Simulation summary

## Rh(EtCp)(cod) adsorbed on Rh(211) precovered with 11.2 H per nm², 1.78 nm² cell, cod: 1,5-cyclooctadiene
rev-vdW-DF2 results
remark: this method missed its lab check on clean surfaces; an adsorbate's ring lies on the surface, and has nearly left its metal; an adsorbed state may be short-lived
change in adsorption energy from the clean surface (positive if weaker): 0.92 eV

## P diffusion along the coherent interface of Rh(111) with Ru(0001), 1:1 surface unit cells, twist angle 0°, in-plane strain in Ru of -0.6% and -0.6%
RPBE results
remark: the same calculation in r2SCAN missed its lab check; an idealized interface
segregation energy from its most stable site in bulk Rh (negative if bound): -0.04 eV